{"compound": "m-hafnium oxide", "system": "Sc at the Hf position neighboring Ta at the Hf position, charge -1, spin 1/2, about C1 symmetry, nucleus: Hf with 7 O at 2.05 to 2.25 Å, 3.44 Å from the atom with the most spin", "method": "PBEsol on HSE06 geometries", "integrated spin magnetization in the atom's Voronoi volume [electrons]": 0.019}